Calculated properties

## Cu growth on Cu(111) by thermal ALD from Cu(cyclopentadienyl)(P(CH3)3) and then H2, doses: 10 Pa for 2 s then 100 Pa for 10 s, with 5 s purges
a mean-field microkinetic model on RPBE//rev-vdW-DF2 (worse than guessing on published processes) results
remark: this model missed its lab check; the precursor already loosens a ligand as it lands; the model has no sink for the precursor's carbon, so any that stays limits growth; no growth of Cu; that may be false, as this functional puts deposition too far uphill
net Cu growth per cycle (100 °C): 0.00 atoms/nm²
net Cu growth per cycle (200 °C): 0.00 atoms/nm²
net Cu growth per cycle (300 °C): 0.00 atoms/nm²
net Cu growth per cycle (400 °C): 0.0098 atoms/nm²